First-principles data

According to r²SCAN+rVV10, ordered Cs₀.₅Na₂.₅Bi [P3m1] has a G-modulus of 7 GPa and a Young modulus of 19 GPa.
At the DFT-PBEsol level, GaFe₂YC [Cmcm] shows a G-modulus of 62 GPa and a Young modulus of 163 GPa.
At the r²SCAN+U level, monoclinic nickel arsenate shows a G-modulus of 69 GPa and a Young modulus of 178 GPa.
At the DFT-r2SCAN level, Ir₂Ni₈Ge [C2/m] shows a G-modulus of 93 GPa and a Young modulus of 246 GPa.
According to r²SCAN+rVV10, Hg2CdTe3 [Cmc21] has a G-modulus of 13 GPa and a Young modulus of 35 GPa.
According to DFT-r2SCAN, 1T-niobium disulfide [P-3m1] has a G-modulus of 24 GPa and a Young modulus of 59 GPa.
At the r²SCAN+U level, Cu₃Mo₂O₁₀H₂ [P-1] shows a G-modulus of 26 GPa and a Young modulus of 64 GPa.
According to r²SCAN+rVV10, Y₃SCl₃ [R-3] has a G-modulus of 17 GPa and a Young modulus of 44 GPa.
According to DFT-r2SCAN, Hf4Mn2In5 [Pbam] has a G-modulus of 56 GPa and a Young modulus of 140 GPa.
According to DFT-r2SCAN, η-Ni₂Ti₄O has a G-modulus of 100 GPa and a Young modulus of 251 GPa. When Ni2Ti4O (phase not stated) is measured, the Young's modulus is 261.9 GPa (reaction phase in brazed joint, nanoindentation).
At the DFT-r2SCAN level, Ta5Pt [C2/m] shows a G-modulus of 82 GPa and a Young modulus of 220 GPa.
At the DFT-r2SCAN level, Ni₅Ge₃ [C2/c] shows a G-modulus of 61 GPa and a Young modulus of 165 GPa.
According to DFT-r2SCAN, Ni₆W₇ [R-3m] has a G-modulus of 75 GPa and a Young modulus of 207 GPa.
At the DFT-r2SCAN level, Sn₉TiO₂₀ [C2/m] shows a G-modulus of 100 GPa and a Young modulus of 259 GPa.
According to DFT-r2SCAN, Ir₃Fe [I4/mmm] has a G-modulus of 167 GPa and a Young modulus of 425 GPa.
At the r²SCAN+rVV10 level, Sn₃HgSbAs [P2₁/m] shows a G-modulus of 21 GPa and a Young modulus of 55 GPa.